Calculated properties

Formula; Symmetry; Case; Functional; Remark; Result
clean NiSi(010) (Pnma setting, b the shortest axis); -; "C atom (bonded to 2 H and 2 C; one of 2 alike) of intact adsorbed BuSH, coverage 0.89 per nm²"; r2SCAN+rVV10; "the thin slab distorts; the surface is metastable, as it has a lower form; at best metastable, as a reacted form is lower"; "bond length C-H 1.10 Å; shortest bond length C-C 1.52 Å; longest bond length C-C 1.53 Å; height above the adsorbate-free surface's top heavy atom 3.6 Å"
a-HfO2 with 6.7 OH nm⁻²; -; recoil ejection of Hf from the surface, kick along the outward normal to the Hf atom, which has 7 Hf-O bonds to the surface and lies 4.27 Å below the highest atom, 1.19 nm² cell at 0 K; RPBE on r2SCAN geometries; "not checked against measurements; a learned potential made the glass"; frozen-atom removal energy (to take neutral Hf far away with every atom frozen) 22.12 eV
Rh diffusion in bulk hcp Ru; -; -; RPBE; the same calculation in r2SCAN missed its lab check; migration barrier of the pair of substitutional Rh and a vacancy on Ru sites 2.20 eV
amorphous ternary oxide containing indium and zinc in a mole ratio of 5 to 1; -; "O atom (bonded to 4 In; 3.85 Å from the defect) at an O vacancy (charge 0; the missing O was bonded to 2 In and 2 Zn; nearest metals In at 1.6 Å, Zn at 1.9 Å, In at 2.2 Å, Zn at 2.7 Å and In at 3.8 Å)"; r2SCAN; "such values missed their lab check; a learned potential made the glass; it may ionize in a larger cell"; "quadrupole coupling C_Q of ¹⁷O 2.23 MHz; field-gradient asymmetry η 0.41"
amorphous In-Zn oxide (In:Zn = 2:1); -; "In atom (bonded to 5 O; 3.71 Å from the defect) at an O vacancy holding one H (charge +1; as H on metal; the missing O was bonded to 4 In; nearest metals In at 1.9 Å, In at 2.1 Å, In at 2.4 Å, In at 2.6 Å and In at 3.3 Å)"; HSE06 on r2SCAN geometries; "such values missed their lab check, which had only other elements; a learned potential made the glass"; quadrupole coupling C_Q of ¹¹⁵In -190 MHz
cyclo[CH2CHCHCH2CHCHCHCH]* on Al/Cu-terminated θ CuAl2 (101); -; -; detailed balance with unit sticking on r2SCAN+rVV10//rev-vdW-DF2; "the same calculation in rev-vdW-DF2 missed its lab check on binding energies; the surface itself rearranges"; "log10 of the desorption rate constant in s⁻¹ (200 °C) 5.3; log10 of the desorption rate constant in s⁻¹ (300 °C) 7.7; log10 of the desorption rate constant in s⁻¹ (400 °C) 9.3"
Si2H6* → SiH3SiH2* + H* on Ir(111) with 2.5 Me-amd per nm²; -; 1.61 nm² cell, Me-amd: N,N'-dimethylacetamidinate; harmonic transition-state theory on rev-vdW-DF2; "this method missed its lab check on clean surfaces' barriers; a bond is so stretched that an adsorbate may be little more than its pieces; the saddle is mainly another motion than the bond's breaking; further bonds break past the saddle"; log10 of the backward rate constant in s⁻¹ (300 °C, per site at unit coverages) -8.3
2H-stacked MoSe2 (P63/mmc) in which tellurium substitutes for 1% of the selenium atoms (impurity density 3.2×10²⁰ cm⁻³); -; bulk layered crystal, periodic array of neutral dopants, at the undoped r2SCAN+rVV10 lattice, no spin-orbit coupling; LAK on r2SCAN+rVV10 geometries; not checked against measurements; number of free carriers per dopant in the host's bands 0.00
Zr; P63/mmc; Re on Zr's site; RPBE on r2SCAN geometries; not checked against measurements; solution energy (against bulk Re) 0.89 eV
CoCl2(10-14) with one added CoCl2 unit; -; reaction Co(NMe2)2* → Co(NMe2)2(g) at the added Co atom (originally bonded to 4 Cl), 1.49 nm² cell; r2SCAN+rVV10; not checked against measurements; desorption energy of the etch product 2.75 eV
GeO2 on (001) germanium; -; "Ge atom (bonded to 4 O at 1.71 to 1.91 Å; 3.2 Å from the defect's centre; 3.2 Å into the amorphous GeO2 from the interface) at an O vacancy (charge 0; 4.9 Å into the amorphous GeO2 from the interface) in a stack"; HSE06; "one small model of the interface; atoms move off their sites"; intrinsic-atomic-orbital (IAO) charge of Ge (ground state) 1.66 e
bare Ge(100) slab with p(2×2) dimer buckling; -; "N atom (bonded to 2 C and Hf, and to Ge of the surface; one of 2 alike) of intact adsorbed Hf(NMe2)4, coverage 0.78 per nm²"; PBEsol ΔSCF on r2SCAN+rVV10 geometries; not checked against measurements; core-level N 1s binding-energy shift (relative to N bonded to 2 C and Hf in gaseous Hf(NMe2)4) 0.69 eV
HfZrO4; Pc, monoclinic; Sr–Si defect pair (Sr_Hf–Si_Hf), polar orthorhombic phase, Hf and Zr in alternate (001) planes, charge -1, spin 1/2, about C1 symmetry, nucleus: Zr with 7 O at 2.05 to 2.27 Å, 2.27 Å from the atom with the most spin; HSE06; "this charge is never the stable one; the isotropic part is numerically unsure by about 3 MHz; the isotropic part lacks core polarization"; "principal ⁹¹Zr hyperfine value (smallest in size) 9.93 MHz; principal ⁹¹Zr hyperfine value (middle in size) 10.7 MHz; principal ⁹¹Zr hyperfine value (largest in size) 11.6 MHz"
chlorine-doped GeO2 in the rutile (P42/mnm) structure (Cl on 2.08% of O sites, 1.5×10²¹ Cl atoms per cm³); -; periodic array of neutral dopants, at the undoped r2SCAN lattice, no spin-orbit coupling; LAK on r2SCAN geometries; the same calculation in HSE06 missed its lab check; "optical effective mass along c (undoped host with as many electrons in rigid bands) 0.429 m_e; optical effective mass perpendicular to c (undoped host with as many electrons in rigid bands) 0.527 m_e"
Lu substitutional at the Mo site of freestanding single-layer 2H-MoS2; -; -; HSE06; such values missed their lab check; "transition level above valence band (-1/-2) 2.05 eV; transition level below conduction band (-1/-2) 0.17 eV; transition level relative to the vacuum level (-1/-2) -4.33 eV"
gaseous SiCl3(NH3); -; name: amminetrichlorosilicon; binary-encounter-Bethe (BEB) theory on Hartree-Fock orbitals with an ωB97M-V threshold; this method missed its lab check; peak total electron-impact ionization cross section 15.4 Å²
clean Rh(111) surface; -; W atom (bonded to 5 Cl, and to 3 Rh of the surface) of intact adsorbed WCl5, coverage 1.01 per nm²; r2SCAN+rVV10; "includes a rearrangement of the slab; may be in another magnetic state; at best metastable, as a reacted form is lower"; "shortest bond length W-Cl 2.33 Å; longest bond length W-Cl 2.55 Å; shortest bond length W-Rh (to the surface) 2.44 Å; longest bond length W-Rh (to the surface) 2.78 Å; height above the adsorbate-free surface's top heavy atom 2.2 Å"
polar orthorhombic (Pca21) Hf0.5Zr0.5O2 with La on 3.12% of the cation sites and H on 1.56% of the anion sites; -; stress-free, one quasi-random Zr16Hf15LaO63H cell, single domain, axis 1 the long one and 3 along the polarization as counted from fluorite; r2SCAN; not checked against measurements; "piezoelectric constant d33 -1.9 pm/V; piezoelectric constant d31 -4.0 pm/V; piezoelectric constant d32 -2.2 pm/V; piezoelectric constant d15 -3.7 pm/V; piezoelectric constant d24 7.1 pm/V; piezoelectric constant d33,f of a clamped film (along c) -3.69 pm/V"
adsorbed bismuth cluster of 2 atoms on clean TaC(100); -; lowest flat-lying form; r2SCAN+rVV10; -; "shortest Bi-Bi distance within the cluster 3.83 Å; shortest distance to a surface C atom 2.30 Å; net Bader charge on the cluster -0.06 e; net Hirshfeld spin moment on the cluster 0.0 μB; adhesion energy against the free cluster frozen in this shape (positive if bound) 4.88 eV"
a Ga dangling bond (backed by three N) with added H near the interface of SiO2 on the polar faces of GaN; -; 0.6 Å into the GaN from interface 1, the Ga face, (0001), of GaN against SiO2; HISS; "one site in one model; a lower structure may be missing; not checked against measurements"; "binding energy (positive if bound) relative to a free H atom (Fermi level at mid-gap of GaN) 2.04 eV; binding energy (positive if bound) relative to a free H atom (Fermi level at the CBM of GaN) 3.42 eV"
bare CoSi2(111), ending in a Si-Co-Si trilayer; -; ordered monolayer of the amine C8H19N (R-NH2 → RNH2*, R = octyl), 3.28 molecules per nm², 2 per cell; optB88-vdW on rev-vdW-DF2 geometries; "not checked against measurements; noisy by about 0.05 eV"; work function of the uncoated surface 5.32 eV
amorphous ternary oxide containing gallium and zinc in a mole ratio of 5 to 1; -; "O atom (bonded to 3 Ga; 2.56 Å from the defect) at interstitial H (charge -1; as H on metal; nearest metals Ga at 1.5 Å, Ga at 2.7 Å, Ga at 2.8 Å, Ga at 3.2 Å and Zn at 3.4 Å)"; LAK on r2SCAN geometries; "such values missed their lab check; a learned potential made the glass; usually not the lowest form at this charge"; quadrupole coupling C_Q of ¹⁷O 6.54 MHz
exchange reaction MoF5(g) + SiCl4(g) → MoClF4(g) + SiCl3F(g); -; -; ωB97X-D3(BJ); -; "activation entropy at 298 K and 1 bar (from separated reactants, doublet path) -179.8 J/(mol K); zero-point contribution to the activation enthalpy (from separated reactants, doublet path) 4.0 kJ/mol"
gas-phase abstraction Rh(EtCp)(chd) + OH → Rh(cyclo[C(CH2CH2)CHCHCHCH])(chd) + H2O; -; chd: 1,3-cyclohexadiene; ωB97X-D3(BJ); -; "C-H distance (reacting bond in the first reactant) 1.10 Å; C-H Mayer bond order (reacting bond in the first reactant) 0.97; Hirshfeld charge on the Rh in the first reactant 0.33 e; Hirshfeld charge on the C at the reaction site in the first reactant -0.12 e"
reaction Zr(cyclo[C(CH2)CHCHCHCH])* → Zr* + cyclo[C(CH2)CHCHCHCH]* on Si-terminated ZrSi2(021) (axes c < a < b); -; -; harmonic transition-state theory on r2SCAN+rVV10//rev-vdW-DF2; "the same calculation in rev-vdW-DF2 missed its lab check on barriers; a much lower path may exist"; "log10 of the forward rate constant in s⁻¹ (200 °C) -13.7; log10 of the forward rate constant in s⁻¹ (300 °C) -9.0; log10 of the forward rate constant in s⁻¹ (400 °C) -5.7; log10 of the backward rate constant in s⁻¹ (300 °C, per site at unit coverages) 4.0"
the reaction Nb(CH3)3Cl2* → Nb(CH3)3Cl* + Cl* on Si-terminated NbSi2(10-12) precovered with 7.8 Cl per nm²; -; 1.53 nm² cell; rev-vdW-DF2; "this method missed its lab check on clean surfaces' barriers; the layer has a lower arrangement that the search missed; the surface itself rearranges; the layer rearranges into a higher form than its reference, and a lower one may exist"; energy of the transition state relative to the gas-phase reactant 2.88 eV
Pt2Si; I4/mmm; free-standing 1.32 nm thick (101) film, 12 atomic layers, both faces Pt-terminated and cut 0.82 Å above the next Si layer; r2SCAN; -; density of states at the Fermi level 0.337 states/(eV atom)
Ni3Si; Pm-3m, cubic; L12 structure, in shear on (111) along [11-2], other stresses relaxed; r2SCAN; -; "distance between the Ni-Si neighbours that the load stretches most (at 0% shear strain) 2.448 Å; distance between the Ni-Si neighbours that the load stretches most (at 1.4% shear strain) 2.463 Å; distance between the Ni-Si neighbours that the load stretches most (at 3.5% shear strain) 2.487 Å"
the gas-phase protolysis In(CH3)2(OH) + H2O → In(CH3)(OH)2 + CH4; -; -; r2SCAN-D4//ωB97X-D3(BJ); the same calculation in ωB97M-V missed its lab check on activation energies; activation enthalpy at 298 K (from separated reactants, singlet path) 39.8 kJ/mol
4H-SiC; P63mc, hexagonal; Mg–Be defect pair (Mg_Si–Be_Si), 4H polytype, charge -1, spin 1/2, on the hexagonal site of Si and the hexagonal site of Si, about C1 symmetry, nucleus: Si with 4 C at 1.84 to 1.91 Å, 1.87 Å from the atom with the most spin; r2SCAN on HSE06 geometries; may be spin-contaminated; net spin on the atom (in its Voronoi cell) 0.002 electrons
θ-Al2O3; C2/m; N on O's site next to a vacancy of Al, charge +1, spin 1/2, on the Al site with 4 O at a mean 1.77 Å and the O site with 3 Al at a mean 1.83 Å, about C1 symmetry, nucleus: O with 3 Al at 1.76 to 1.89 Å, 2.48 Å from the atom with the most spin; r2SCAN on HSE06 geometries; -; "quadrupole coupling eQVzz/h of ¹⁷O 2.71 MHz; net spin on the atom (in its Voronoi cell) 0.009 electrons"
bilayer of SnSSe (Se-Sn-S from the bottom) on GaSe midway between AbbA BcA and AbbA CaB stacking; -; sites lettered from the bottom, anions in capitals, strained to a common lattice; rev-vdW-DF2; "not checked against measurements; sensitive to the choice of valence shells"; "energy relative to AbbA BcA stacking 16.32 meV per unit cell; interlayer spacing between the facing atomic planes 3.269 Å"